DFT results

DFT-PBE run on Ca2WN2 in C2/m finished: volume = 16.8 Å³/atom